{"formula": "clean W(110) surface", "case": "dimethylbis(methylcyclopentadienyl)hafnium adsorbed, 1.13 nm² cell, gas at 10 Pa", "xc": "transition-state theory on r2SCAN+rVV10", "remark": "crowded by its periodic images; the adsorbed molecule has a nearly broken bond", "log10 of the equilibrium fractional coverage by the intact molecule, ignoring reactions (250 °C)": 0.0}
{"formula": "the (31-42) twin boundary in hcp Re", "xc": "r2SCAN + Landauer transport", "remark": "this method missed its lab check; may not be converged", "specific resistance [fΩ m²]": 1.71, "mean electron reflection probability [%]": 66.3, "Landauer conductance per area [×10¹⁵ S/m²]": 0.3875}
{"formula": "an isolated pair of neutral Ga and Sn atoms", "case": "lowest electronic state found, classical scattering by the repulsive part of the potential, by centre-of-mass energy", "xc": "scalar-relativistic ωB97M-V", "remark": "not checked against measurements", "momentum-transfer cross section (at 100 eV) [Å²]": 4.48, "momentum-transfer cross section (at 300 eV) [Å²]": 2.89, "momentum-transfer cross section (at 1000 eV) [Å²]": 1.60, "momentum-transfer cross section (at 3000 eV) [Å²]": 0.839}
{"formula": "gaseous InMe(vinyl)", "case": "name: methyl(vinyl)indium", "xc": "ωB97M-V//ωB97X-D3(BJ)", "root-mean-square radius of the orbital emptied by vertical ionization [Å]": 2.0}